| formula | system | theory | remark | surface-normal component of the infrared intensity per cell [km/mol] |
|---|---|---|---|---|
| α-cristobalite SiO2(101) with 4.9 single silanols per nm² | band of the Si-O stretch of O bonded to Hf and Si (mixed with the Hf-O stretch of O bonded to Hf and Si; one mode per cell) at the reacting site before the step O-HfCl3* + iPrOH → O-HfCl2(OiPr)* + HCl (earlier: HfCl4 binds at O-H and loses Cl as HCl), 1.6 nm² cell | rev-vdW-DF2 | not checked against measurements | 350 |
| H–Si(100)(2×1) with one Si–H bond per dimer atom | band of the bend of CH bonded to two C and Ru (the 2nd highest in wavenumber of 6 such; one mode per cell) at the reacting site after the step Si-H* + RuCp2 → Si-Ru(C5H5)* + CpH, simulation cell of 1.2 nm² | r2SCAN+rVV10 | not checked against measurements; the product may have lower forms | 0.0 |